According to r2SCAN-D4//ωB97X-D3(BJ), an intermediate of the gas-phase silylation Ta(N(CH3)2)5 + SiH2Cl2 → Ta(N(CH3)2)4(SiHCl2) + HN(CH3)2 (singlet PES, new H–N bond alongside the initial Ta–N bond, without any other reacting bonds) (remark: not checked against measurements) has a 298 K enthalpy referenced to the isolated reactants of 54.0 kJ mol⁻¹.

According to r2SCAN-D4//ωB97X-D3(BJ), the reactant complex (RC) for the ligand-exchange reaction Co(CH$_2$CHCH$_2$)(CO)$_3$ + Al(C$_2$H$_5$)$_3$ → Co(C$_2$H$_5$)(CO)$_3$ + Al(CH$_2$CHCH$_2$)(C$_2$H$_5$)$_2$ in the gas phase (in the singlet electronic state) (remark: not checked against measurements) has a 298 K enthalpy referenced to the isolated reactants of -23.7 kJ mol⁻¹.

According to r2SCAN-D4//ωB97X-D3(BJ), the encounter complex of RuCl₂(CO)₃ and SiCl₂ preceding the gas-phase insertion that yields Ru(SiCl₃)Cl(CO)₃ (spin-zero state) (remark: not checked against measurements) has a 298 K enthalpy referenced to the isolated reactants of -126.5 kJ mol⁻¹.

According to r2SCAN-D4//ωB97X-D3(BJ), the gas-phase complex formed between RhCl(PF₃)₂ and CH₃CH(CH₃)OH before protolysis releases HCl and leaves Rh(CH₃CH(CH₃)O)(PF₃)₂ (spin-zero state) (remark: not checked against measurements) has a 298 K enthalpy referenced to the isolated reactants of -122.9 kJ mol⁻¹.